Computed values

When NbS2H (space group No. 160) is calculated with RPA@r2SCAN, the ΔE_f is -0.99 eV/atom.
When PbPd6Bi (space group No. 38) is calculated with DFT (r2SCAN), the ΔE_f is -0.28 eV/atom.
We ran MACE-MPA-0 (machine-learned potential) on MoCu4 (space group No. 87) and found that its ΔE_f is 0.29 eV/atom.
When RhAuCd2In2 (space group No. 123) is calculated with hybrid DFT (HSE06), the ΔE_f is -0.25 eV/atom.
We ran optB88-vdW on Ni5Al6 (space group No. 71) (remark: doubtful: it includes the strain energy of another functional's geometry) and found that its ΔE_f is -0.63 eV/atom.
When Sr2AlNbO6 (space group C2/m) is calculated with DFT (LDA) (remark: doubtful: it includes the strain energy of another functional's geometry), the ΔE_f is -3.43 eV/atom.
When Zr2CoGe (space group No. 11) is calculated with DFT (r2SCAN), the ΔE_f is -0.61 eV/atom.
When CsSnSb (space group No. 186) is calculated with optPBE-vdW, the ΔE_f is -0.41 eV/atom.
We ran LAK on Zr2SnS3Se3 (space group No. 156) (remark: doubtful: it includes the strain energy of another functional's geometry) and found that its ΔE_f is -1.21 eV/atom.
When WRu6Ti5 (space group Cmmm) is calculated with r2SCAN+SOC, the ΔE_f is -0.66 eV/atom.
When La4Y4SnGe3N2 (space group Amm2) is calculated with DFT (r2SCAN), the ΔE_f is -1.24 eV/atom.
When Ga2AlP3 (space group No. 22) is calculated with r2SCAN-L (remark: doubtful: it includes the strain energy of another functional's geometry), the ΔE_f is 0.02 eV/atom.
We ran BEEF-vdW on Ta2W3Sn (space group No. 65) and found that its ΔE_f is 0.17 eV/atom.
When C6H9AlF3NO (space group No. 14) is calculated with r2SCAN+D4 (remark: doubtful: it includes the strain energy of another functional's geometry), the ΔE_f is -0.88 eV/atom.
We ran PET-OMat-S (machine-learned potential) on iron diboride (FeB2) (space group No. 166) and found that its ΔE_f is -0.17 eV/atom.
We ran hybrid DFT (HSE06) on TiRuNi3In3 (space group No. 38) (remark: doubtful: it includes the strain energy of another functional's geometry) and found that its ΔE_f is -0.28 eV/atom.
When Sr2Ag2SeTeF2 (space group No. 8) is calculated with hybrid DFT (HSE06), the ΔE_f is -2.13 eV/atom.
When Hf2VRu (space group P4/mmm) is calculated with DFT (r2SCAN) (remark: not the ground state), the ΔE_f is -0.43 eV/atom.
When Ni2CoCuIn8 (space group P422) is calculated with DFT (r2SCAN), the ΔE_f is -0.05 eV/atom.
When AgBi3O6 (space group No. 10) is calculated with DFT (PBEsol), the ΔE_f is -0.96 eV/atom.
When InTaO4 (space group Cmc21) is calculated with BEEF-vdW (remark: doubtful: it includes the strain energy of another functional's geometry), the ΔE_f is -2.27 eV/atom.
We ran DFT (r2SCAN) on Ca3FeRuO8 (space group No. 160) and found that its ΔE_f is -2.08 eV/atom.
When Ta3Ti3In2 (space group I4mm) is calculated with hybrid DFT (HSE06), the ΔE_f is -0.15 eV/atom.
When K2LiCrH6 (space group No. 164) is calculated with DFT (PBEsol), the ΔE_f is -0.23 eV/atom.